Computed values

GaP2 (space group No. 36) / HSE06 hybrid DFT / computed least direct gap 1.25 eV